We ran r2SCAN+D3(BJ) on the (11-20) face of ordered InP0.25As0.75 (space group R-3m) (9.9 Å thick layer) and found that its E_vac − EF is 4.7 eV. We ran r2SCAN on the (11-20) face of AgAlCu5Pt (space group R3m) (6.2 Å thick layer) and found that its E_vac − EF is 4.7 eV. When the (001) face of AsNbNi (space group Pnma) (10.8 Å thick layer) is calculated with r2SCAN+rVV10, the E_vac − EF is 4.1 eV. When the (11-20) surface of ScZn2 (space group P6/mmm) (4.3 Å film) is calculated with LDA, the E_vac − EF is 4.1 eV. We ran PBEsol on the (010) face of AlBa2 (space group C2/m) (9.1 Å thick layer) (remark: doubtful: a label or description may not fit the structure that was computed) and found that its E_vac − EF is 2.3 eV. When the (100) face of CuAl2-type NiTa2 (9.2 Å thick layer) is calculated with PBEsol, the E_vac − EF is 3.9 eV. We ran PBEsol on the (001) face of Au5Cu2 (space group C2/c) (10.9 Å thick layer) (remark: doubtful: the cells may differ in a second way, such as a distortion that only some of them made, so their differences needn't come from the stated change) and found that its E_vac − EF is 5.1 eV. We ran r2SCAN-L on the (110) face of CaGa5Sc4 (space group P4/mmm) (4.8 Å thick layer) and found that its E_vac − EF is 3.5 eV.